DFT results

[rev-vdW-DF2] reaction dmpd* + O* → CH3C(CH)CHC(CH2)CH3* + OH* on Ru(10-15), dmpd: 2,4-dimethylpentadienyl: C-H distance in the transition state (breaking bond) = 1.55 Å, H-O distance in the transition state (forming bond) = 1.25 Å, magnitude of the transition state's imaginary frequency (rigid slab) = 1646 cm-1, net Bader charge on the adsorbate in the transition state = -1.09 e, zero-point correction to the forward barrier = -0.14 eV